Relaxed structures from a DFT study of the reaction N-AlCl2* + NH3 + NH3 → N-AlCl(NH2)* + NH3·HCl (co-reactant's ligand exchange; following N-H* + AlCl3 → N-AlCl2* + HCl; the grafted Al is bonded to one N and two NH2 of the surface) on AlN(10-10), with one NH2 on each top Al and one H on each top N

They can include metastable forms, forms that only their symmetry keeps from distorting, and reference structures, such as a clean host or a free molecule. Many lattices were held, and may come from another functional. Learned potentials proposed many of the starting structures, and made any amorphous part.

A slab (49 Al, 2 Cl, 41 H and 62 N atoms), relaxed in r2SCAN+rVV10 with the first 72 atoms held:
154
Lattice="10.556 0 0 -4.6852 8.7729 0 0 0 30" pbc="T T F"
H 1.182 0.505 6
H 3.919 1.971 6
H 6.657 3.428 6
H -1.161 4.895 6
H 1.577 6.352 6
H 4.315 7.818 6
H 2.739 0.37 6.476
H 5.476 1.83 6.475
H 8.215 3.294 6.476
H 0.396 4.754 6.476
H 3.135 6.218 6.476
H 5.872 7.679 6.476
N 1.778 0.233 6.77
N 4.515 1.695 6.77
N 7.253 3.156 6.771
N -0.566 4.62 6.77
N 2.173 6.081 6.771
N 4.91 7.544 6.77
H 8.093 1.277 7.665
H 0.274 2.738 7.665
H 3.012 4.201 7.665
H 5.75 5.662 7.665
H -2.068 7.125 7.665
H 0.67 8.586 7.665
Al 1.391 0.721 8.49
Al 4.128 2.183 8.49
Al 6.866 3.645 8.49
Al -0.952 5.107 8.49
Al 1.786 6.569 8.49
Al 4.524 8.031 8.49
N 8.298 0.921 8.607
N 0.48 2.384 8.607
N 3.218 3.846 8.607
N 5.956 5.308 8.607
N -1.863 6.77 8.607
N 0.875 8.232 8.607
N 3.023 0.95 9.423
N 5.761 2.412 9.423
N -2.057 3.875 9.423
N 0.681 5.337 9.423
N 3.418 6.799 9.423
N -4.4 8.261 9.423
Al 6.633 0.752 9.457
Al 9.371 2.214 9.457
Al 1.553 3.676 9.457
Al 4.29 5.138 9.457
Al 7.028 6.6 9.457
Al -0.79 8.062 9.457
Al 0.003 0.001 11.213
N 6.924 0.212 11.232
Al 2.741 1.463 11.213
N -0.894 1.674 11.232
Al 5.479 2.925 11.213
N 1.843 3.136 11.232
Al -2.339 4.387 11.213
N 4.581 4.598 11.232
Al 0.398 5.849 11.213
N -3.237 6.06 11.232
Al 3.136 7.311 11.213
N -0.499 7.522 11.232
Al 5.278 0.001 12.131
N 1.648 0.213 12.116
Al 8.016 1.463 12.131
N 4.386 1.676 12.116
Al 0.198 2.925 12.131
N 7.124 3.138 12.116
Al 2.936 4.387 12.131
N -0.694 4.6 12.116
Al 5.673 5.849 12.131
N 2.043 6.062 12.116
Al -2.145 7.311 12.131
N 4.781 7.524 12.116
Al 1.374 0.734 13.905
N 8.291 0.941 13.916
Al 4.111 2.193 13.909
N 0.476 2.407 13.914
Al 6.843 3.655 13.907
N 3.216 3.867 13.919
Al -0.97 5.118 13.907
N 5.949 5.329 13.918
Al 1.763 6.58 13.906
N -1.865 6.79 13.916
Al 4.501 8.04 13.905
N 0.871 8.254 13.916
Al 6.644 0.736 14.814
N 3.019 0.943 14.805
Al -1.172 2.196 14.809
N 5.753 2.412 14.817
Al 1.568 3.654 14.814
N -2.066 3.869 14.798
Al 4.306 5.113 14.818
N 0.676 5.331 14.814
Al -3.51 6.577 14.809
N 3.408 6.785 14.809
Al -0.776 8.042 14.811
N -4.403 8.249 14.793
Al -0.009 0.035 16.56
N 6.913 0.206 16.598
Al 2.764 1.501 16.594
N -0.891 1.676 16.584
Al 5.448 2.918 16.618
N 1.85 3.141 16.591
Al 8.202 4.393 16.577
N 4.592 4.605 16.62
Al 0.385 5.863 16.598
N 7.317 6.053 16.602
Al 3.114 7.331 16.583
N -0.499 7.517 16.597
N 1.657 0.212 17.396
N 7.135 3.103 17.426
N -0.696 4.581 17.418
N 4.788 7.518 17.409
Al 5.255 0.027 17.472
Al 8.041 1.424 17.524
N 4.377 1.687 17.499
Al 0.212 2.907 17.523
Al 2.962 4.329 17.527
Al 5.671 5.866 17.475
N 2.066 6.022 17.464
Al -2.142 7.304 17.518
H 4.547 7.909 18.339
H 1.501 0.47 18.377
H 7.12 3.347 18.426
H -0.884 4.783 18.411
H 1.888 6.354 18.418
N 8.354 0.798 19.212
N 3.285 3.662 19.245
N 0.471 2.647 19.28
N -2.112 7.001 19.291
N 0.581 8.629 19.309
N 5.95 5.659 19.356
Al 4.334 1.89 19.451
H 6.632 6.436 19.547
H 9.234 1.175 19.565
H 2.332 3.455 19.591
H 6.54 4.873 19.684
H -0.031 7.911 19.691
H 1.005 1.956 19.792
H -1.89 6.136 19.783
H 1.452 8.617 19.828
H 7.673 1.105 19.904
H -0.22 3.05 19.912
H 3.681 4.294 19.943
H -2.066 7.774 19.948
H 5.179 5.705 20.046
H 6.481 3.02 20.47
Cl -2.132 4.077 20.487
N 5.62 2.494 20.589
Cl 2.801 1.044 20.833
H 5.822 1.824 21.326
H 4.825 4.111 21.689
N 4.473 5.073 21.804
H 3.61 5.024 22.335
H 5.144 5.56 22.391

A slab (49 Al, 2 Cl, 41 H and 62 N atoms), relaxed in r2SCAN+rVV10 with the first 72 atoms held:
154
Lattice="10.556 0 0 -4.6852 8.7729 0 0 0 30" pbc="T T F"
H 1.182 0.505 6
H 3.919 1.971 6
H 6.657 3.428 6
H -1.161 4.895 6
H 1.577 6.352 6
H 4.315 7.818 6
H 2.739 0.37 6.476
H 5.476 1.83 6.475
H 8.215 3.294 6.476
H 0.396 4.754 6.475
H 3.135 6.218 6.476
H 5.872 7.679 6.476
N 1.778 0.233 6.77
N 4.515 1.695 6.77
N 7.253 3.156 6.771
N -0.566 4.62 6.77
N 2.173 6.081 6.771
N 4.91 7.544 6.77
H 8.093 1.277 7.665
H 0.274 2.738 7.665
H 3.012 4.201 7.665
H 5.75 5.662 7.665
H -2.068 7.125 7.665
H 0.67 8.586 7.665
Al 1.391 0.721 8.49
Al 4.128 2.183 8.49
Al 6.866 3.645 8.49
Al -0.952 5.107 8.49
Al 1.786 6.569 8.49
Al 4.524 8.031 8.49
N 8.298 0.921 8.607
N 0.48 2.384 8.607
N 3.218 3.846 8.607
N 5.956 5.308 8.607
N -1.863 6.77 8.607
N 0.875 8.232 8.607
N 3.023 0.95 9.423
N 5.761 2.412 9.423
N -2.057 3.875 9.423
N 0.681 5.337 9.423
N 3.418 6.799 9.423
N -4.4 8.261 9.423
Al 6.633 0.752 9.457
Al 9.371 2.214 9.457
Al 1.553 3.676 9.457
Al 4.29 5.138 9.457
Al 7.028 6.6 9.457
Al -0.79 8.062 9.457
Al 0.003 0.001 11.213
N 6.924 0.212 11.232
Al 2.741 1.463 11.213
N -0.894 1.674 11.232
Al 5.479 2.925 11.213
N 1.843 3.136 11.232
Al -2.339 4.387 11.213
N 4.581 4.598 11.232
Al 0.398 5.849 11.213
N -3.237 6.06 11.232
Al 3.136 7.311 11.213
N -0.499 7.522 11.232
Al 5.278 0.001 12.131
N 1.648 0.213 12.116
Al 8.016 1.463 12.131
N 4.386 1.676 12.116
Al 0.198 2.925 12.131
N 7.124 3.138 12.116
Al 2.936 4.387 12.131
N -0.694 4.6 12.116
Al 5.673 5.849 12.131
N 2.043 6.062 12.116
Al -2.145 7.311 12.131
N 4.781 7.524 12.116
Al 1.372 0.734 13.905
N 8.296 0.942 13.917
Al 4.109 2.192 13.907
N 0.479 2.408 13.917
Al 6.843 3.656 13.902
N 3.213 3.866 13.918
Al -0.969 5.118 13.907
N 5.949 5.33 13.913
Al 1.766 6.58 13.906
N -1.865 6.791 13.917
Al 4.501 8.04 13.908
N 0.871 8.254 13.917
Al 6.651 0.733 14.81
N 3.015 0.943 14.807
Al -1.166 2.194 14.812
N 5.757 2.405 14.803
Al 1.571 3.652 14.822
N 8.49 3.864 14.794
Al 4.305 5.118 14.814
N 0.68 5.33 14.812
Al 7.041 6.58 14.81
N 3.405 6.79 14.814
Al -0.777 8.042 14.813
N -4.405 8.255 14.8
Al -0.002 0.028 16.573
N 6.928 0.208 16.601
Al 2.754 1.492 16.594
N -0.881 1.683 16.598
Al 5.442 2.934 16.586
N 1.842 3.135 16.615
Al 8.19 4.407 16.563
N 4.586 4.604 16.592
Al 0.397 5.862 16.592
N 7.314 6.057 16.589
Al 3.119 7.319 16.599
N -0.487 7.52 16.604
Al 5.264 0.036 17.448
N 1.667 0.191 17.419
N 7.127 3.111 17.418
N -0.707 4.59 17.402
N 4.788 7.521 17.409
Al 8.045 1.44 17.517
N 4.38 1.692 17.47
Al 0.201 2.935 17.534
Al 2.982 4.324 17.531
Al 5.681 5.847 17.529
N 2.067 6.011 17.483
Al -2.133 7.272 17.523
H -0.889 4.967 18.345
H 1.531 0.443 18.404
H 6.979 3.377 18.398
H 4.599 7.809 18.377
H 1.877 6.279 18.46
N -1.875 6.717 19.247
N 5.336 0.021 19.313
N 8.339 0.942 19.257
N 0.41 2.754 19.333
N 3.364 3.647 19.258
N 5.85 5.595 19.298
Al 4.326 1.853 19.401
H 9.314 1.027 19.533
H -2.746 6.258 19.543
H 6.278 0.08 19.698
H 0.965 2.067 19.831
H 2.487 3.557 19.774
H 3.924 4.341 19.76
H 6.141 4.768 19.801
H 0.206 8.031 19.814
H -0.416 2.934 19.894
H 5.197 6.102 19.904
H -1.769 7.474 19.918
H 7.812 1.446 19.966
H -0.239 5.941 20.25
H 0.77 4.673 20.358
H 3.527 7.927 20.461
N 0.686 5.662 20.601
Cl 2.757 0.965 20.693
Cl 5.917 2.664 20.721
H 2.594 6.605 20.761
N 3.546 6.973 20.825
H 0.632 5.705 21.616
H 3.779 7.031 21.811

A slab (49 Al, 2 Cl, 41 H and 62 N atoms), relaxed in r2SCAN+rVV10 with the first 72 atoms held:
154
Lattice="10.556 0 0 -4.6852 8.7729 0 0 0 30" pbc="T T F"
H 1.182 0.505 6
H 3.919 1.971 6
H 6.657 3.428 6
H -1.161 4.895 6
H 1.577 6.352 6
H 4.315 7.818 6
H 2.739 0.37 6.476
H 5.476 1.83 6.475
H 8.215 3.294 6.476
H 0.396 4.754 6.476
H 3.135 6.218 6.476
H 5.872 7.679 6.476
N 1.778 0.233 6.77
N 4.515 1.695 6.77
N 7.253 3.156 6.771
N -0.566 4.62 6.77
N 2.173 6.081 6.771
N 4.91 7.544 6.77
H 8.093 1.277 7.665
H 0.274 2.738 7.665
H 3.012 4.201 7.665
H 5.75 5.662 7.665
H -2.068 7.125 7.665
H 0.67 8.586 7.665
Al 1.391 0.721 8.49
Al 4.128 2.183 8.49
Al 6.866 3.645 8.49
Al -0.952 5.107 8.49
Al 1.786 6.569 8.49
Al 4.524 8.031 8.49
N 8.298 0.921 8.607
N 0.48 2.384 8.607
N 3.218 3.846 8.607
N 5.956 5.308 8.607
N -1.863 6.77 8.607
N 0.875 8.232 8.607
N 3.023 0.95 9.423
N 5.761 2.412 9.423
N -2.057 3.875 9.423
N 0.681 5.337 9.423
N 3.418 6.799 9.423
N -4.4 8.261 9.423
Al 6.633 0.752 9.457
Al 9.371 2.214 9.457
Al 1.553 3.676 9.457
Al 4.29 5.138 9.457
Al 7.028 6.6 9.457
Al -0.79 8.062 9.457
Al 0.003 0.001 11.213
N 6.924 0.212 11.232
Al 2.741 1.463 11.213
N -0.894 1.674 11.232
Al 5.479 2.925 11.213
N 1.843 3.136 11.232
Al -2.339 4.387 11.213
N 4.581 4.598 11.232
Al 0.398 5.849 11.213
N -3.237 6.06 11.232
Al 3.136 7.311 11.213
N -0.499 7.522 11.232
Al 5.278 0.001 12.131
N 1.648 0.213 12.116
Al 8.016 1.463 12.131
N 4.386 1.676 12.116
Al 0.198 2.925 12.131
N 7.124 3.138 12.116
Al 2.936 4.387 12.131
N -0.694 4.6 12.116
Al 5.673 5.849 12.131
N 2.043 6.062 12.116
Al -2.145 7.311 12.131
N 4.781 7.524 12.116
Al 1.371 0.735 13.902
N 8.297 0.943 13.919
Al 4.109 2.192 13.907
N 0.476 2.408 13.915
Al 6.844 3.656 13.903
N 3.214 3.866 13.92
Al -0.969 5.118 13.909
N 5.949 5.33 13.915
Al 1.766 6.579 13.905
N -1.868 6.789 13.917
Al 4.503 8.041 13.907
N 0.872 8.254 13.918
Al 6.651 0.733 14.812
N 3.014 0.94 14.802
Al -1.168 2.197 14.816
N 5.758 2.406 14.804
Al 1.567 3.655 14.817
N 8.489 3.866 14.8
Al 4.308 5.117 14.819
N 0.679 5.333 14.812
Al 7.039 6.579 14.813
N 3.41 6.789 14.805
Al -0.778 8.04 14.809
N -4.403 8.257 14.799
Al -0.002 0.034 16.57
N 6.927 0.205 16.604
Al 2.75 1.492 16.585
N -0.88 1.687 16.603
Al 5.445 2.93 16.587
N 1.834 3.129 16.602
Al 8.186 4.407 16.571
N 4.593 4.601 16.606
Al 0.406 5.869 16.6
N 7.302 6.057 16.599
Al 3.117 7.311 16.589
N -0.494 7.521 16.6
Al 5.26 0.034 17.441
N 1.668 0.19 17.426
N 7.129 3.104 17.427
N -0.711 4.602 17.403
N 4.788 7.53 17.402
Al 8.047 1.429 17.528
N 4.375 1.69 17.457
Al 0.197 2.947 17.535
Al 2.965 4.323 17.518
Al 5.661 5.858 17.536
N 2.071 6.008 17.465
Al -2.134 7.268 17.519
H 4.557 7.868 18.347
H 1.526 0.456 18.407
H 6.985 3.365 18.409
H -0.854 4.975 18.352
H 2.043 6.291 18.474
N 3.349 3.625 19.24
N -1.863 6.707 19.248
N 5.248 0.01 19.31
N 8.379 0.886 19.251
N 0.397 2.784 19.325
N 5.707 5.588 19.33
Al 4.278 1.836 19.385
H 9.315 1.182 19.532
H -2.612 6.074 19.528
H 3.956 4.318 19.687
H 0.093 7.993 19.746
H 6.158 0.051 19.758
H 2.472 3.604 19.766
H 0.925 2.12 19.876
H -0.259 3.252 19.939
H 6.01 4.782 19.864
H 5.765 6.401 19.932
H -1.899 7.456 19.937
H 7.772 1.28 19.967
H 3.133 7.627 20.214
N 2.675 6.719 20.316
Cl 2.703 0.96 20.709
Cl 5.896 2.641 20.693
H 3.37 6.099 20.719
H 1.912 6.814 20.993
H -0.573 6.323 21.278
N 0.015 6.791 21.965
H -0.45 7.669 22.184
H -0.005 6.231 22.81

A slab (49 Al, 2 Cl, 41 H and 62 N atoms), relaxed in r2SCAN+rVV10 with the first 72 atoms held:
154
Lattice="10.556 0 0 -4.6852 8.7729 0 0 0 30" pbc="T T F"
H 1.182 0.505 6
H 3.919 1.971 6
H 6.657 3.428 6
H -1.161 4.895 6
H 1.577 6.352 6
H 4.315 7.818 6
H 2.739 0.37 6.476
H 5.476 1.83 6.475
H 8.215 3.294 6.476
H 0.396 4.754 6.476
H 3.135 6.218 6.476
H 5.872 7.679 6.476
N 1.778 0.233 6.77
N 4.515 1.695 6.77
N 7.253 3.156 6.771
N -0.566 4.62 6.77
N 2.173 6.081 6.771
N 4.91 7.544 6.77
H 8.093 1.277 7.665
H 0.274 2.738 7.665
H 3.012 4.201 7.665
H 5.75 5.662 7.665
H -2.068 7.125 7.665
H 0.67 8.586 7.665
Al 1.391 0.721 8.49
Al 4.128 2.183 8.49
Al 6.866 3.645 8.49
Al -0.952 5.107 8.49
Al 1.786 6.569 8.49
Al 4.524 8.031 8.49
N 8.298 0.921 8.607
N 0.48 2.384 8.607
N 3.218 3.846 8.607
N 5.956 5.308 8.607
N -1.863 6.77 8.607
N 0.875 8.232 8.607
N 3.023 0.95 9.423
N 5.761 2.412 9.423
N -2.057 3.875 9.423
N 0.681 5.337 9.423
N 3.418 6.799 9.423
N -4.4 8.261 9.423
Al 6.633 0.752 9.457
Al 9.371 2.214 9.457
Al 1.553 3.676 9.457
Al 4.29 5.138 9.457
Al 7.028 6.6 9.457
Al -0.79 8.062 9.457
Al 0.003 0.001 11.213
N 6.924 0.212 11.232
Al 2.741 1.463 11.213
N -0.894 1.674 11.232
Al 5.479 2.925 11.213
N 1.843 3.136 11.232
Al -2.339 4.387 11.213
N 4.581 4.598 11.232
Al 0.398 5.849 11.213
N -3.237 6.06 11.232
Al 3.136 7.311 11.213
N -0.499 7.522 11.232
Al 5.278 0.001 12.131
N 1.648 0.213 12.116
Al 8.016 1.463 12.131
N 4.386 1.676 12.116
Al 0.198 2.925 12.131
N 7.124 3.138 12.116
Al 2.936 4.387 12.131
N -0.694 4.6 12.116
Al 5.673 5.849 12.131
N 2.043 6.062 12.116
Al -2.145 7.311 12.131
N 4.781 7.524 12.116
Al 1.371 0.736 13.902
N 8.297 0.943 13.919
Al 4.109 2.192 13.907
N 0.476 2.409 13.914
Al 6.844 3.656 13.904
N 3.216 3.866 13.919
Al -0.97 5.118 13.909
N 5.949 5.329 13.916
Al 1.766 6.58 13.905
N -1.869 6.788 13.917
Al 4.504 8.04 13.908
N 0.871 8.254 13.917
Al 6.651 0.734 14.812
N 3.014 0.941 14.802
Al -1.167 2.197 14.817
N 5.757 2.407 14.805
Al 1.568 3.655 14.814
N 8.489 3.867 14.801
Al 4.307 5.115 14.821
N 0.679 5.333 14.809
Al 7.038 6.578 14.816
N 3.409 6.787 14.805
Al -0.78 8.04 14.806
N -4.401 8.256 14.797
Al -0.005 0.034 16.569
N 6.925 0.204 16.602
Al 2.749 1.495 16.586
N -0.879 1.688 16.602
Al 5.447 2.93 16.591
N 1.836 3.135 16.596
Al 8.187 4.404 16.574
N 4.59 4.601 16.613
Al 0.404 5.867 16.594
N 7.3 6.054 16.606
Al 3.121 7.314 16.588
N -0.499 7.516 16.596
Al 5.258 0.031 17.429
N 1.667 0.193 17.425
N 7.131 3.104 17.426
N -0.705 4.601 17.405
N 4.787 7.533 17.397
Al 8.048 1.427 17.532
N 4.377 1.685 17.459
Al 0.197 2.94 17.536
Al 2.965 4.32 17.525
Al 5.652 5.865 17.54
N 2.07 6.012 17.472
Al -2.138 7.272 17.515
H 4.549 7.91 18.333
H 1.531 0.456 18.407
H 6.989 3.352 18.412
H -0.861 4.961 18.356
H 1.992 6.326 18.461
N 8.423 0.858 19.227
N 3.34 3.608 19.246
N 0.355 2.718 19.318
N 5.651 5.621 19.348
N -1.886 6.713 19.252
N 0.555 8.742 19.297
Al 4.293 1.814 19.386
H 9.265 1.345 19.545
H -2.622 6.059 19.515
H 3.924 4.28 19.748
H 0.021 7.968 19.686
H 1.469 8.67 19.731
H 0.885 2.029 19.837
H 2.462 3.525 19.763
H 5.963 4.815 19.88
H 5.827 6.447 19.911
H 7.739 1.048 19.951
H 0.155 3.483 19.954
H -1.943 7.451 19.952
H 3.535 6.22 20.313
N 2.576 6.542 20.438
Cl 2.725 0.944 20.712
Cl 5.922 2.632 20.658
H -0.683 5.684 20.766
H 2.038 5.811 20.901
H 2.628 7.328 21.078
N -0.136 5.203 21.486
H -0.739 4.485 21.878
H 0.001 5.88 22.232

A slab (49 Al, 2 Cl, 41 H and 62 N atoms), relaxed in r2SCAN+rVV10 with the first 72 atoms held:
154
Lattice="10.556 0 0 -4.6852 8.7729 0 0 0 30" pbc="T T F"
H 1.182 0.505 6
H 3.92 1.971 6
H 6.657 3.428 6
H -1.161 4.895 6
H 1.577 6.352 6
H 4.315 7.818 6
H 2.739 0.37 6.476
H 5.476 1.83 6.475
H 8.215 3.294 6.476
H 0.396 4.754 6.476
H 3.135 6.218 6.476
H 5.872 7.679 6.476
N 1.778 0.233 6.77
N 4.515 1.695 6.77
N 7.253 3.156 6.77
N -0.566 4.62 6.77
N 2.173 6.081 6.771
N 4.91 7.544 6.77
H 8.093 1.277 7.665
H 0.274 2.738 7.665
H 3.012 4.201 7.665
H 5.75 5.662 7.665
H -2.068 7.125 7.665
H 0.67 8.586 7.665
Al 1.391 0.721 8.49
Al 4.128 2.183 8.49
Al 6.866 3.645 8.49
Al -0.952 5.107 8.49
Al 1.786 6.569 8.49
Al 4.524 8.031 8.49
N 8.298 0.921 8.608
N 0.48 2.384 8.607
N 3.218 3.846 8.607
N 5.956 5.308 8.607
N -1.863 6.77 8.607
N 0.875 8.232 8.607
N 3.023 0.95 9.423
N 5.761 2.412 9.423
N -2.057 3.875 9.423
N 0.681 5.337 9.423
N 3.418 6.799 9.423
N -4.4 8.261 9.423
Al 6.633 0.752 9.457
Al 9.371 2.214 9.457
Al 1.553 3.676 9.457
Al 4.29 5.138 9.457
Al 7.028 6.6 9.457
Al -0.79 8.062 9.457
Al 0.003 0.001 11.213
N 6.924 0.212 11.232
Al 2.741 1.463 11.213
N -0.894 1.674 11.232
Al 5.479 2.925 11.213
N 1.844 3.136 11.232
Al -2.339 4.387 11.213
N 4.581 4.598 11.232
Al 0.398 5.849 11.213
N -3.237 6.06 11.232
Al 3.136 7.311 11.213
N -0.499 7.522 11.232
Al 5.278 0.001 12.131
N 1.648 0.214 12.116
Al 8.016 1.463 12.131
N 4.386 1.676 12.116
Al 0.198 2.925 12.131
N 7.124 3.138 12.116
Al 2.936 4.387 12.131
N -0.694 4.6 12.116
Al 5.673 5.849 12.131
N 2.043 6.062 12.116
Al -2.145 7.311 12.131
N 4.781 7.524 12.116
Al 1.371 0.736 13.903
N 8.297 0.943 13.918
Al 4.109 2.192 13.907
N 0.476 2.409 13.915
Al 6.844 3.657 13.903
N 3.215 3.866 13.92
Al -0.969 5.118 13.91
N 5.949 5.33 13.916
Al 1.766 6.58 13.905
N -1.868 6.788 13.917
Al 4.503 8.041 13.908
N 0.871 8.254 13.917
Al 6.652 0.733 14.811
N 3.014 0.941 14.802
Al -1.167 2.197 14.816
N 5.758 2.406 14.804
Al 1.567 3.655 14.817
N 8.488 3.866 14.799
Al 4.307 5.117 14.819
N 0.68 5.334 14.812
Al 7.04 6.579 14.815
N 3.409 6.789 14.807
Al -0.778 8.04 14.809
N -4.402 8.257 14.798
Al -0.001 0.034 16.569
N 6.927 0.205 16.603
Al 2.749 1.492 16.585
N -0.88 1.686 16.602
Al 5.445 2.932 16.587
N 1.835 3.13 16.602
Al 8.189 4.407 16.57
N 4.591 4.602 16.608
Al 0.403 5.867 16.599
N 7.303 6.057 16.601
Al 3.117 7.313 16.591
N -0.495 7.52 16.599
Al 5.258 0.034 17.434
N 1.668 0.191 17.427
N 7.129 3.105 17.428
N -0.708 4.598 17.399
N 4.789 7.531 17.401
Al 8.047 1.43 17.526
N 4.376 1.691 17.457
Al 0.197 2.946 17.536
Al 2.965 4.323 17.521
Al 5.661 5.858 17.536
N 2.07 6.01 17.474
Al -2.134 7.269 17.525
H -0.863 4.989 18.342
H 4.564 7.878 18.344
H 1.527 0.454 18.409
H 6.99 3.371 18.408
H 2.006 6.292 18.476
N 8.384 0.878 19.246
N 3.354 3.625 19.242
N -1.844 6.668 19.228
N 5.263 0.013 19.303
N 0.388 2.768 19.324
N 5.693 5.589 19.332
Al 4.28 1.834 19.38
H 9.31 1.209 19.524
H -2.593 6.051 19.537
H 6.184 0.047 19.728
H 3.953 4.325 19.691
H 2.476 3.595 19.766
H 0.123 7.998 19.756
H 0.919 2.111 19.88
H -0.229 3.281 19.942
H 6.009 4.788 19.864
H 5.782 6.406 19.926
H 7.768 1.25 19.965
H -1.748 7.35 19.973
H 3.213 7.564 20.186
N 2.646 6.74 20.399
Cl 2.707 0.949 20.696
Cl 5.893 2.638 20.715
H 3.281 6.067 20.817
H 1.991 7.033 21.13
H 5.722 0.42 22.34
H -0.283 8.27 22.357
N 0.726 8.233 22.47
H 0.9 8.003 23.443

A slab (49 Al, 1 Cl, 37 H and 61 N atoms), relaxed in r2SCAN+rVV10 with the first 72 atoms held:
148
Lattice="10.556 0 0 -4.6852 8.7729 0 0 0 30" pbc="T T F"
H 1.182 0.505 6
H 3.919 1.971 6
H 6.657 3.428 6
H -1.161 4.895 6
H 1.577 6.352 6
H 4.315 7.818 6
H 2.739 0.37 6.476
H 5.476 1.83 6.475
H 8.215 3.294 6.476
H 0.396 4.754 6.475
H 3.135 6.218 6.476
H 5.872 7.679 6.476
N 1.778 0.233 6.77
N 4.515 1.695 6.77
N 7.253 3.156 6.771
N -0.566 4.62 6.77
N 2.173 6.081 6.771
N 4.91 7.544 6.77
H 8.093 1.277 7.665
H 0.274 2.738 7.665
H 3.012 4.201 7.665
H 5.75 5.662 7.665
H -2.068 7.125 7.665
H 0.67 8.586 7.665
Al 1.391 0.721 8.49
Al 4.128 2.183 8.49
Al 6.866 3.645 8.49
Al -0.952 5.107 8.49
Al 1.786 6.569 8.49
Al 4.524 8.031 8.49
N 8.298 0.921 8.607
N 0.48 2.384 8.607
N 3.218 3.846 8.607
N 5.956 5.308 8.607
N -1.863 6.77 8.607
N 0.875 8.232 8.607
N 3.023 0.95 9.423
N 5.761 2.412 9.423
N -2.057 3.875 9.423
N 0.681 5.337 9.423
N 3.418 6.799 9.423
N -4.4 8.261 9.423
Al 6.633 0.752 9.457
Al 9.371 2.214 9.457
Al 1.553 3.676 9.457
Al 4.29 5.138 9.457
Al 7.028 6.6 9.457
Al -0.79 8.062 9.457
Al 0.003 0.001 11.213
N 6.924 0.212 11.232
Al 2.741 1.463 11.213
N -0.894 1.674 11.232
Al 5.479 2.925 11.213
N 1.843 3.136 11.232
Al -2.339 4.387 11.213
N 4.581 4.598 11.232
Al 0.398 5.849 11.213
N -3.237 6.06 11.232
Al 3.136 7.311 11.213
N -0.499 7.522 11.232
Al 5.278 0.001 12.131
N 1.648 0.213 12.116
Al 8.016 1.463 12.131
N 4.386 1.676 12.116
Al 0.198 2.925 12.131
N 7.124 3.138 12.116
Al 2.936 4.387 12.131
N -0.694 4.6 12.116
Al 5.673 5.849 12.131
N 2.043 6.062 12.116
Al -2.145 7.311 12.131
N 4.781 7.524 12.116
Al 1.372 0.737 13.902
N 8.296 0.942 13.92
Al 4.11 2.192 13.909
N 0.475 2.408 13.915
Al 6.844 3.656 13.904
N 3.214 3.865 13.92
Al -0.972 5.118 13.908
N 5.95 5.33 13.915
Al 1.766 6.581 13.901
N -1.866 6.791 13.918
Al 4.505 8.041 13.906
N 0.872 8.255 13.919
Al 6.651 0.734 14.815
N 3.013 0.944 14.805
Al -1.17 2.199 14.816
N 5.758 2.405 14.804
Al 1.567 3.651 14.819
N 8.488 3.868 14.801
Al 4.31 5.111 14.818
N 0.681 5.331 14.803
Al -3.514 6.579 14.815
N 3.41 6.785 14.802
Al -0.779 8.045 14.811
N -4.4 8.258 14.795
Al 0.003 0.043 16.564
N 6.926 0.199 16.608
Al 2.753 1.491 16.595
N -0.884 1.691 16.602
Al 5.455 2.925 16.595
N 1.832 3.131 16.61
Al 8.185 4.4 16.58
N 4.591 4.597 16.607
Al 0.391 5.871 16.575
N 7.307 6.055 16.6
Al 3.124 7.319 16.574
N -0.494 7.526 16.602
N 1.666 0.19 17.431
N 7.142 3.094 17.433
N -0.703 4.607 17.394
N 4.797 7.524 17.374
Al 5.258 0.039 17.457
Al 8.045 1.417 17.537
N 4.376 1.692 17.465
Al 0.187 2.947 17.539
Al 2.971 4.317 17.524
Al 5.665 5.853 17.531
N 2.068 6.013 17.458
Al -2.135 7.269 17.527
H -0.86 4.995 18.337
H 4.632 7.874 18.323
H 1.541 0.456 18.415
H 6.925 3.314 18.419
H 1.883 6.332 18.415
N -1.842 6.675 19.236
N 8.298 0.896 19.27
N 0.304 2.763 19.335
N 3.291 3.668 19.261
N 5.664 5.563 19.32
N 0.611 8.717 19.312
Al 4.335 1.907 19.392
H -2.54 5.997 19.533
H 8.09 0.006 19.7
H 9.089 1.315 19.75
H 2.393 3.564 19.738
H 5.921 4.667 19.735
H 6.164 0.088 19.815
H 3.843 4.375 19.755
H 0.095 7.977 19.778
H 0.814 2.095 19.899
H -0.22 3.374 19.948
H 5.913 6.31 19.957
H -1.82 7.371 19.977
N 5.785 2.677 20.228
H 6.621 2.12 20.378
Cl 2.73 0.972 20.658
H 5.586 3.166 21.095
